the gas-phase dissociation TiCp(NH2)2⁻ → Ti(NH2)2 + Cp⁻ was studied in ωB97M-V//ωB97X-D3(BJ) (remark: not checked against measurements), where its dissociation energy at 0 K equals 2.44 eV.

Within r²SCAN, a regular Al-O bond near the interface of Al2O3 on As-terminated In0.5Ga0.5As(001) (1.0 Å into the amorphous Al2O3 from interface 1, the upper As-terminated (001) face of In0.5Ga0.5As against Al2O3, total charge 0, reaction: Al-O + H2 → Al-H + H-O) (remark: one path at one site in one model; the bonds that change differ from those named; only H's modes are counted; not checked against measurements) is found to have a zero-point energy contribution to the forward reaction barrier for hydrogen (¹H) of 0.046 eV, a ZPE(TS) − ZPE(initial state), D isotope of 0.033 eV, a zero-point correction to the reverse barrier with hydrogen of -0.093 eV, a change in reverse barrier height due to zero-point energy, D case of -0.066 eV, a ZPE correction to the reaction energy (H) of 0.139 eV and a ZPE correction to the reaction energy (D) of 0.099 eV.